SiH3 adsorbed on Co/Si-terminated CoSi(100) precovered with 13.7 Si per nm² (1.17 nm² cell) was studied in rev-vdW-DF2, where its shortest Si-Si bond length at the adsorbate/surface interface equals 2.35 Å and its length of the Si–H bond in the adsorbed state equals 1.49 Å.
gaseous SiF(OMe)2 (name: fluorodimethoxosilicon) was studied in G0W0@ωB97X-D3(BJ)//ωB97X-D3(BJ) (remark: not checked against measurements), where its binding energy of occupied level 13, counted from the highest, with levels of like energy grouped equals 17.1 eV, its binding energy of occupied level 14, counted from the highest, with levels of like energy grouped equals 17.1 eV, its binding energy of occupied level 15, counted from the highest, with levels of like energy grouped equals 18.6 eV, its binding energy of occupied level 16, counted from the highest, with levels of like energy grouped equals 23.1 eV, its binding energy of occupied level 17, counted from the highest, with levels of like energy grouped equals 31.4 eV and its binding energy of occupied level 18, counted from the highest, with levels of like energy grouped equals 32.0 eV.
Within RPBE on rescaled r2SCAN geometries, a free-standing 0.4 nm thick (001) film of Pt2Si [I4/mmm] (3 atomic layers, both faces Si-terminated) is found to have a DOS at E_F of 0.136 states/(eV atom).
Within r2SCAN on HSE06 geometries, Zr on Si's site next to Zr on Si's site in α-quartz SiO2 [P3221] (charge +1, spin 1/2, about C1 symmetry, nucleus: O with 1 Si at 1.62 Å and 1 Zr at 1.93 Å, 2.47 Å from the atom with the most spin) (remark: in a test radical the isotropic part was over 25% off the all-electron value) is found to have an a_iso(¹⁷O) of -23.9 MHz and an anisotropic part b of the ¹⁷O hyperfine interaction (A∥ = a_iso + 2b) of -15.0 MHz.